DFT results

| Crystal | System | Theory | Remark | Result |
|---|---|---|---|---|
| amorphous Al₂O₃ with 7.2 F atoms/nm² | surface Al atom (bonded to F and 3 O; 1.6 Å below the adsorbate-free surface's top heavy atom) beside intact adsorbed AlCl3, coverage = 0.90/nm2 | r2SCAN ΔSCF on r2SCAN+rVV10 geometries | its lab check passed, but had no case like this; one small patch, and a learned potential made the glass; the surface is metastable, as it has a lower form; its calibration, in a metal, may not carry over; a bond of the surface opens | E_B(Al 2p3/2) (adsorbate-free surface E_vac = 0, calibrated to one experimental line) 81.00 eV |
| bare AlN(101̄0) surface | surface Al atom (bonded to 3 N, and to P of the adsorbate; level with the adsorbate-free surface's top heavy atom) beside intact adsorbed PH3, coverage = 1.08/nm2 | PBEsol ΔSCF on r2SCAN+rVV10 geometries | its lab check passed, but had no case like this; its calibration, in a metal, may not carry over | E_B(Al 2p3/2) (adsorbate-free surface E_vac = 0, calibrated to one experimental line) 77.87 eV |
| bare RuAl(110) surface | surface Al atom (bonded to 6 Ru and 4 Al, and to C of the adsorbate; level with the adsorbate-free surface's top heavy atom) beside intact adsorbed CH3, coverage = 1.00/nm2 | r2SCAN ΔSCF on r2SCAN+rVV10 geometries | its lab check passed, but had no case like this; its calibration, in a metal, may not carry over | Al 2p3/2 binding energy (referenced to the Fermi level, calibrated to one measured line) 72.13 eV |
| bare NiAl(110) surface | surface Al atom (bonded to 6 Ni and 4 Al, and to O of the adsorbate; 0.1 Å above the adsorbate-free surface's top heavy atom; one of 2 alike) beside intact adsorbed Cr(CO)6, coverage = 1.08/nm2 | RPBE ΔSCF on r2SCAN+rVV10 geometries | its lab check passed, but had no case like this; its calibration, in a metal, may not carry over; at best metastable, as a reacted form is lower | Al 2p3/2 binding energy (referenced to the Fermi level, calibrated to one measured line) 73.04 eV |
| Mo(110)-(2×1) with 0.5 ML of O in threefold hollow sites | Al atom (bonded to 3 C, and to O of the surface) of intact adsorbed AlMe3, coverage = 0.89/nm2 | PBEsol ΔSCF on r2SCAN+rVV10 geometries | its lab check passed, but had no case like this; its calibration, in a metal, may not carry over; at best metastable, as a reacted form is lower | Al 2p3/2 binding energy (referenced to the Fermi level, calibrated to one measured line) 72.74 eV |
| amorphous SiO₂ surface with OH at an areal density of 4.1 nm⁻² | Al atom (bonded to 3 N, and to O of the surface) of intact adsorbed Al(NMe2)3, coverage = 0.69/nm2 | HSE06 ΔSCF on r2SCAN+rVV10 geometries | its lab check passed, but had no case like this; one small patch, and a learned potential made the glass; the surface is metastable, as it has a lower form; its calibration, in a metal, may not carry over; at best metastable, as a reacted form is lower | E_B(Al 2p3/2) (adsorbate-free surface E_vac = 0, calibrated to one experimental line) 79.38 eV |
| (0001) face of beta-Si₃N₄ bearing 6.0 NH₂ and 6.0 NH species per square nanometre | Al atom (in CH5AlN; bonded to N and C, and to 3 N of the surface) of the adsorbed product of the step N-AlMe2* + NH3 → N-AlMe(NH2)* + CH4 (earlier: AlMe3 monomer binds at N-H and loses Me as CH4), coverage = 0.67/nm2 | PBEsol ΔSCF on r2SCAN+rVV10 geometries | its lab check passed, but had no case like this; its calibration, in a metal, may not carry over; the product may have lower forms | E_B(Al 2p3/2) (adsorbate-free surface E_vac = 0, calibrated to one experimental line) 76.90 eV |
| clean Al(111) surface | surface Al atom (bonded to 7 Al, and to Cl and Mo of the adsorbate; 0.3 Å above the adsorbate-free surface's top heavy atom) beside the adsorbed product of the step MoCl5 → MoCl4* + Cl*, coverage = 0.91/nm2 | PBEsol ΔSCF on r2SCAN+rVV10 geometries | its lab check passed, but had no case like this; the product may have lower forms | Al 2p3/2 binding energy (referenced to the Fermi level, calibrated to one measured line) 73.19 eV; aluminum 2p3/2 core-electron binding energy shift (ΔCEBE) from the same level in the substrate 0.55 eV |
| Si(100)-2×1 surface saturated with H–Si–Si–OH dimers, all oriented the same way within a row | Al atom (bonded to O and 2 C, and to O of the surface) of intact adsorbed AlMe2(OiPr), coverage = 0.85/nm2 | PBEsol ΔSCF on r2SCAN+rVV10 geometries | its lab check passed, but had no case like this; its calibration, in a metal, may not carry over | E_B(Al 2p3/2) (adsorbate-free surface E_vac = 0, calibrated to one experimental line) 77.27 eV |
| 4H-SiC(0001), with one OH on each top Si atom | Al atom (bonded to 2 C and Cl, and to O of the surface) of intact adsorbed AlMe2Cl, coverage 1.02 per nm² | PBEsol ΔSCF on r2SCAN+rVV10 geometries | its lab check passed, but had no case like this; an idealized termination; its calibration, in a metal, may not carry over | E_B(Al 2p3/2) (adsorbate-free surface E_vac = 0, calibrated to one experimental line) 77.99 eV |
| TiN(111) with a complete O monolayer at the would-be N positions and 1/3 ML of H bound to O | Al atom (bonded to 3 C, and to O of the surface) of intact adsorbed AlMe3, coverage = 1.08/nm2 | RPBE ΔSCF on r2SCAN+rVV10 geometries | its lab check passed, but had no case like this; an idealized termination; its calibration, in a metal, may not carry over | Al 2p3/2 binding energy (referenced to the Fermi level, calibrated to one measured line) 72.69 eV |
| hydroxylated m-HfO₂(1̄11) with terminal and bridging OH coverages of 2.3 and 2.3 nm⁻² | Al atom (in C4H10Al; bonded to 2 C, and to 2 O of the surface) of the adsorbed product of the step O-H* + AlEt3 → O-AlEt2* + C2H6, coverage = 0.76/nm2 | r2SCAN ΔSCF on r2SCAN+rVV10 geometries | its lab check passed, but had no case like this; its calibration, in a metal, may not carry over; the product may have lower forms | E_B(Al 2p3/2) (adsorbate-free surface E_vac = 0, calibrated to one experimental line) 77.76 eV |
| Ru(0001)-(2×2) with 0.25 ML of O in hcp sites | Al atom (bonded to 2 C, and to O and Ru of the surface) of intact adsorbed AlMe3, coverage = 0.99/nm2 | r2SCAN ΔSCF on r2SCAN+rVV10 geometries | its lab check passed, but had no case like this; partly dissociated, with a bond stretched by over 18%; its calibration, in a metal, may not carry over; at best metastable, as a reacted form is lower | Al 2p3/2 binding energy (referenced to the Fermi level, calibrated to one measured line) 73.41 eV |